We ran HSE06 on r²SCAN geometries on Ir interstitial in a-GeS2 (q = +1, midgap Fermi level, mean over the most stable site in each supercell) (remark: not checked against measurements; a learned potential made the glass; the guest binds to a flaw of the glass in some cells; the glass settled further in some cells) and found that its solution energy relative to a free Ir atom is -6.22 eV.
We ran PBE0-D3(BJ) on r²SCAN+rVV10 geometries on one NO molecule in amorphous TiSi2O6 (at one cell's lowest site, centred 2.58 Å from the nearest atom of the undisturbed glass, closest contact N to Ti 2.45 Å) (remark: not checked against measurements; a learned potential made the glass; the search can miss sites where the gas takes an electron or reacts) and found that its energy of solution from the gas phase (negative if energetically favourable) is -0.28 eV.
When an excess Ni atom dissolved in porous OSG (SiCOH) at two methyl groups per three Si (defect charge 0, energetically preferred site of each cell, arithmetic mean over cells) is calculated with DD-PBE0 on r²SCAN geometries (remark: not checked against measurements; the glass is a bond-switching model; this method may prefer other sites), the solution energy relative to a free Ni atom is 0.71 eV.
We ran optB86b-vdW on r²SCAN geometries on substitutional Be on the Al site (Be_Al) in niobium trialuminide (I4/mmm) (most stable of the symmetry-inequivalent sites) (remark: not checked against measurements) and found that its Be impurity formation energy, referenced to bulk Be and bulk Al is 0.70 eV.